First-principles data

compound & symmetry & system & theory & remark & surface energy γ [J m⁻²] \\
\hline
InBP2 & P3m1 & (11-20) slab, 3.6 Å thin film & r²SCAN & - & 0.13 \\
AlB2 & P6/mmm & (10-11) slab, 12.2 Å thin film & RPBE & doubtful: it includes the strain energy of another functional's geometry & 1.33 \\